DFT results

crystal; system; functional; average Si–Si bond length over 4 bonds to the defect Si [Å]
4H-silicon carbide; S(C)–Si(C) pair, 4H polytype, 0 charge state, C1 symmetry; PBEsol at r²SCAN's lattice; 2.153